Calculated properties

With SCAN, we obtain for Cd1 Hg1 Mg4 S6 (P2/m) a hole mass (harmonic mean over directions) of 0.637 m_e.